Crystal & Symmetry & Case & Method & Lattice parameter a [Å] & Cell parameter along the b axis [Å] & Cell parameter along the c axis [Å] & Average distance from the dopant site to its 4 nearest neighbors [Å] & per-atom volume change ΔV/V0 [%] \\
\hline
ordered In0.5Ga0.5Sb & P1 & Se-on-Sb substitution (Se_Sb) (next to 2 Ga and 2 In), 1 in 18 & PBEsol & 6.318 & 7.712 & 8.930 & 2.696 & -0.213 \\